First-principles data

When a neutral V_Mg center in K₂MgC₂O₆ (R-3m, no. 166) (simulation box of 44 atoms) is calculated with r2SCAN meta-GGA, the average outward displacement of the defect's nearest neighbors is 0.303 angstrom and the maximum atomic displacement in the host lattice is 0.344 angstrom.

When a neutral C vacancy (next to 3 Ta and 3 W) in Ti2WTa2C5 (R3m) (40-atom cell) is calculated with r2SCAN meta-GGA, the average outward displacement of the defect's nearest neighbors is 0.027 angstrom and the maximum atomic displacement in the host lattice is 0.051 angstrom.

We ran r2SCAN meta-GGA on a neutral Cl-on-Cu antisite in H4CuBO4Cl (P4/n) (44-atom cell) and found that its average outward displacement of the defect's nearest neighbors is 0.156 angstrom and its maximum atomic displacement in the host lattice is 0.436 angstrom.

We ran r2SCAN meta-GGA on a neutral Cu_Mn center in MnRh₄CuGa₂ (P4/mmm, no. 123) (simulation box of 32 atoms) (remark: not the ground state) and found that its average outward displacement of the defect's nearest neighbors is -0.016 angstrom and its maximum atomic displacement in the host lattice is 0.016 angstrom.

When a neutral V_Pd center in Yb₂Pd₂In (P4/mbm, no. 127) (simulation box of 40 atoms) is calculated with r2SCAN meta-GGA, the average outward displacement of the defect's nearest neighbors is 0.002 angstrom and the maximum atomic displacement in the host lattice is 0.059 angstrom.

We ran r2SCAN meta-GGA on a neutral N vacancy in SrLa2InN (P4/mmm) (30-atom cell) and found that its average outward displacement of the defect's nearest neighbors is 0.131 angstrom and its maximum atomic displacement in the host lattice is 0.206 angstrom.

We ran r2SCAN meta-GGA on a neutral O vacancy in Sc6O (P-31m) (28-atom cell) and found that its average outward displacement of the defect's nearest neighbors is 0.075 angstrom and its maximum atomic displacement in the host lattice is 0.098 angstrom.

We ran r2SCAN meta-GGA on a neutral V_Hg center (site 1 of 2) in HgZn₂Te₃ (Cm, no. 8) (simulation box of 36 atoms) and found that its average outward displacement of the defect's nearest neighbors is -0.242 angstrom and its maximum atomic displacement in the host lattice is 0.293 angstrom.

When a neutral V_Ti center (site 2 of 3) in Ti₃TaWC₅ (R3m, no. 160) (simulation box of 40 atoms) is calculated with r2SCAN meta-GGA (remark: doubtful: the cell's symmetry or starting geometry may have kept it from a lower structure), the average outward displacement of the defect's nearest neighbors is 0.066 angstrom and the maximum atomic displacement in the host lattice is 0.070 angstrom.

We ran r2SCAN meta-GGA on a neutral V_Ni center (6-fold site) in Ni₅GaSe₈ (I-4m2, no. 119) (simulation box of 28 atoms) and found that its average outward displacement of the defect's nearest neighbors is -0.021 angstrom and its maximum atomic displacement in the host lattice is 0.216 angstrom.

We ran r2SCAN meta-GGA on a neutral V_Ti center (site 2 of 2) in Ti₄Nb₃N₇ (C2/m, no. 12) (simulation box of 42 atoms) and found that its average outward displacement of the defect's nearest neighbors is 0.070 angstrom and its maximum atomic displacement in the host lattice is 0.137 angstrom.

We ran r2SCAN meta-GGA on a neutral V_Mg center in MgWPd₆ (P4/mmm, no. 123) (simulation box of 32 atoms) and found that its average outward displacement of the defect's nearest neighbors is -0.014 angstrom and its maximum atomic displacement in the host lattice is 0.026 angstrom.

When a neutral V_Al center (site 2 of 3) in Y₂MnPt₃Al₄ (P-4m2, no. 115) (simulation box of 30 atoms) is calculated with r2SCAN meta-GGA, the average outward displacement of the defect's nearest neighbors is -0.137 angstrom and the maximum atomic displacement in the host lattice is 0.143 angstrom.

When a neutral V_Ca center in CaPtP (P-3m1, no. 164) (simulation box of 54 atoms) is calculated with r2SCAN meta-GGA, the average outward displacement of the defect's nearest neighbors is 0.001 angstrom and the maximum atomic displacement in the host lattice is 0.210 angstrom.

We ran DFT (PBEsol) on a neutral Nb-on-Co antisite in NbRuCoNi (Pmmm) (32-atom cell) and found that its average outward displacement of the defect's nearest neighbors is 0.077 angstrom and its maximum atomic displacement in the host lattice is 0.158 angstrom.

We ran r2SCAN meta-GGA on a neutral P_Cu center (next to 12 Cu) in Cu₇P (Fm-3m, no. 225) (simulation box of 32 atoms) and found that its average outward displacement of the defect's nearest neighbors is -0.002 angstrom and its maximum atomic displacement in the host lattice is 0.007 angstrom.

We ran r2SCAN meta-GGA on a neutral Cu vacancy (11-fold site) in Cu5SnAs (P4/mmm) (28-atom cell) and found that its average outward displacement of the defect's nearest neighbors is -0.011 angstrom and its maximum atomic displacement in the host lattice is 0.132 angstrom.

When a neutral v_Se center in VNi₃Se₄ (P-43m, no. 215) (simulation box of 32 atoms) is calculated with r2SCAN meta-GGA, the average outward displacement of the defect's nearest neighbors is 0.020 angstrom and the maximum atomic displacement in the host lattice is 0.313 angstrom.

When a neutral Sn_Si center (site 5 of 7) in Si₇GeSn₆ (Imm2, no. 44) (simulation box of 28 atoms) is calculated with r2SCAN meta-GGA, the average outward displacement of the defect's nearest neighbors is 0.149 angstrom and the maximum atomic displacement in the host lattice is 0.152 angstrom.

When a neutral V_In center (7-fold site) in Ba₃Mg₂In₇ (C2/m, no. 12) (simulation box of 36 atoms) is calculated with r2SCAN meta-GGA, the average outward displacement of the defect's nearest neighbors is -0.037 angstrom and the maximum atomic displacement in the host lattice is 0.151 angstrom.

When a neutral V_Y center in KYRuH₆ (F-43m, no. 216) (simulation box of 72 atoms) is calculated with HSE06 hybrid DFT, the average outward displacement of the defect's nearest neighbors is 0.280 angstrom and the maximum atomic displacement in the host lattice is 0.363 angstrom.

When a neutral V_Sb center in RbSbO₂ (C2/c, no. 15) (simulation box of 32 atoms) is calculated with HSE06 hybrid DFT, the average outward displacement of the defect's nearest neighbors is 0.894 angstrom and the maximum atomic displacement in the host lattice is 2.266 angstrom.

When a neutral La vacancy in La2FePdO6 (R-3) (30-atom cell) is calculated with r2SCAN meta-GGA (remark: not the ground state), the average outward displacement of the defect's nearest neighbors is 0.172 angstrom and the maximum atomic displacement in the host lattice is 0.300 angstrom.

When a neutral Cu vacancy in CaCuZnAl (R3m) (32-atom cell) is calculated with r2SCAN meta-GGA, the average outward displacement of the defect's nearest neighbors is -0.020 angstrom and the maximum atomic displacement in the host lattice is 0.179 angstrom.